TeO₃(0001) with a Si₂N₂O(010) overlayer, fit 3; r2SCAN+rVV10; work of separation 2.91 J m-2; closest atomic contact across the interface 1.41 Å; potential step due to the interface dipole -1.27 eV